Computed values

With r²SCAN, we obtain for substitutional Sn on the Co site (SnCo) in Heusler MnCo2Ge (1 in 16) an average DOS within approximately ±0.4 eV of the Fermi level of 0.313 states/eV per atom, a DOS spin polarization near EF of 40.74 %, a total magnetic moment per cell of 44.97 μ_B and a maximum site-projected spin moment of 3.462 μ_B.
With MS2, we obtain for substitutional Ta on the W site (TaW) in cubic WIr3 in Pm-3m, no. 221 (1 in 8) an average DOS within approximately ±0.4 eV of the Fermi level of 0.688 states/eV per atom.
With GAM, we obtain for a neutral Sb monovacancy (VSb) (next to 1 Co and 3 Fe) in rhombohedral Ti2FeCoSb2 in R3m, no. 160 (24-atom cell) an average DOS within approximately ±0.4 eV of the Fermi level of 0.471 states/eV per atom.
With r²SCAN, we obtain for substitutional In on the Al site (InAl) (site 3 of 4) in triclinic Ti3Al7 in P-1, no. 2 (1 in 21) an average DOS within approximately ±0.4 eV of the Fermi level of 0.441 states/eV per atom.
With SOGGA, we obtain for Ti2Co3Ir3 in R-3m an average DOS within approximately ±0.4 eV of the Fermi level of 1.108 states/eV per atom, a G_Hill of 153.0 GPa, an isotropic Young's modulus in the Voigt–Reuss–Hill (VRH) scheme of 390.0 GPa, an elastic constant C11 of 546.2 GPa, an elastic constant C12 of 184.8 GPa and an elastic constant C13 of 142.4 GPa.
With rVV10, we obtain for a neutral Sn monovacancy (VSn) (site 1 of 4) in trigonal ordered SnS1.25Te0.75 in P3m1, no. 156 (36-atom cell) an average DOS within approximately ±0.4 eV of the Fermi level of 0.389 states/eV per atom.
Calculations on substitutional Ni on the Co site (NiCo) (site 2 of 2) in tetragonal MnFeCo2 in I-4m2, no. 119 (25% Ni) with PBEsol (remark: doubtful) yield an average DOS within approximately ±0.4 eV of the Fermi level of 1.177 states/eV per atom, a DOS spin polarization near EF of -25.48 %, a total magnetic moment per cell of 2.096 μ_B and a maximum site-projected spin moment of 2.341 μ_B.
With HSE06, we obtain for neutral antisite vanadium on the Nb sublattice (site 1 of 2) in triclinic TiNb2V3N6 in P1, no. 1 (36-atom cell) an average DOS within approximately ±0.4 eV of the Fermi level of 0.365 states/eV per atom.
Calculations on a neutral Sr vacancy in Sr2Rh4BiSb3 in C222 (30-atom cell) with r²SCAN yield an average DOS within approximately ±0.4 eV of the Fermi level of 0.666 states/eV per atom.
Calculations on monoclinic Ti4Nb2CN5 in C2/m, no. 12 with HSE06 yield an average DOS within approximately ±0.4 eV of the Fermi level of 0.304 states/eV per atom.
With rMGGAC, we obtain for substitutional C on the N site (CN) (site 5 of 8) in trigonal W2Mo5CrN8 in P3m1, no. 156 (12.5% C) an average DOS within approximately ±0.4 eV of the Fermi level of 0.433 states/eV per atom.
With rVV10, we obtain for Sc substituting for Mo (site 1 of 3) in Mo3SnS7Te in P3m1 (1 in 9) an average DOS within approximately ±0.4 eV of the Fermi level of 0.217 states/eV per atom.
With r2SCAN+D3(BJ)-ATM, we obtain for tetragonal Mg4YPt2 in P4_2/mnm, no. 136 an average DOS within approximately ±0.4 eV of the Fermi level of 0.489 states/eV per atom.
Calculations on tetragonal Zr2AgIn in I4/mmm, no. 139 with HSE06 yield an average DOS within approximately ±0.4 eV of the Fermi level of 0.783 states/eV per atom.
Calculations on Al substituting for Ti in B11 TiAu in P4/nmm (1 in 16) with HSE06 yield an average DOS within approximately ±0.4 eV of the Fermi level of 0.403 states/eV per atom.
With HSE06, we obtain for a neutral Zr-on-Pd antisite (site 3 of 4) in MgZr2Pd9 in P4/mmm (24-atom cell) an average DOS within approximately ±0.4 eV of the Fermi level of 0.331 states/eV per atom.
With r²SCAN, we obtain for substitutional Zn on the Cu site (ZnCu) (4-fold site) in tetragonal Ca2MgCu3As4 in P-4m2, no. 115 (1 in 12) an average DOS within approximately ±0.4 eV of the Fermi level of 0.119 states/eV per atom.
With LAK, we obtain for monoclinic Mn2CoIrNi5 in Cm, no. 8 an average DOS within approximately ±0.4 eV of the Fermi level of 0.673 states/eV per atom, a DOS spin polarization near EF of -47.12 % and a maximum site-projected spin moment of 3.701 μ_B.
With r2SCAN+rVV10+SOC, we obtain for I substituting for Se (site 5 of 6) in TaW3S2Se6 in Pm (1 in 12) an average DOS within approximately ±0.4 eV of the Fermi level of 0.293 states/eV per atom.
With r²SCAN, we obtain for rhombohedral HfWTi3C5 in R3m, no. 160 an average DOS within approximately ±0.4 eV of the Fermi level of 0.227 states/eV per atom.
Calculations on substitutional In on the Sn site (InSn) (site 2 of 3) in hexagonal ZrMn6Sn6 in P6/mmm, no. 191 (1 in 18) with optB86b-vdW yield an average DOS within approximately ±0.4 eV of the Fermi level of 0.596 states/eV per atom, a DOS spin polarization near EF of 0.46 %, a total magnetic moment per cell of 37.58 μ_B and a maximum site-projected spin moment of 2.223 μ_B.
With PBEsol, we obtain for substitutional Sn on the Ga site (SnGa) (site 2 of 3) in orthorhombic La2CuGa4Al3 in C222, no. 21 (1 in 12) an average DOS within approximately ±0.4 eV of the Fermi level of 0.347 states/eV per atom.
Calculations on tetragonal ordered Mg3Ga0.5Al0.5 in P4/mmm, no. 123 with HSE06 (remark: doubtful) yield an average DOS within approximately ±0.4 eV of the Fermi level of 0.311 states/eV per atom.
Calculations on substitutional Ti on the Al site (TiAl) (site 1 of 3) in hexagonal WAl5 in P6_322, no. 182 (1 in 40) with mBEEF yield an average DOS within approximately ±0.4 eV of the Fermi level of 0.221 states/eV per atom.